According to HSE06, O vacancy near the amorphous HfO₂/amorphous InGaZn₄O₇ interface (distance to interface 1 = 1.0 Å, in a-HfO₂, nearest neighbors 2 × Hf, 1 × Zn) (remark: one site in one model; one charge is only metastable; a charge may be bound only by the small cell; this method missed its lab check; includes rebonding) has an ε_vert(0→+1) − E_VBM(a-InGaZn₄O₇) of 1.50 eV, a lattice relaxation energy following the vertical 0 → +1 transition of 1.14 eV and a ΔQ between the relaxed geometries of charge states +1 and 0 of 4.9 amu^½ Å.
According to HSE06, O vacancy near the amorphous Al₂O₃/amorphous InGaZn₄O₇ interface (distance to interface 2 = 1.4 Å, in a-InGaZn₄O₇, nearest neighbors 2 × In, 2 × Zn) (remark: one site in one model; one charge is only metastable; the glass itself may hold the carrier; not converged with the cell's size; a lower structure may be missing; this method missed its lab check; includes rebonding) has an ε_vert(+1→+2) − E_VBM(a-InGaZn₄O₇) of 1.01 eV, a lattice relaxation energy following the vertical +1 → +2 transition of 1.63 eV and a ΔQ between the relaxed geometries of charge states +2 and +1 of 9.4 amu^½ Å.